DFT results

* lithium molybdenum oxide LiMo₂O₄ in No. 2: r2SCAN+rVV10 formation energy per atom -2.10 eV atom⁻¹
* MgH4TeO6 in P1: r2SCAN+rVV10 formation energy per atom -1.44 eV atom⁻¹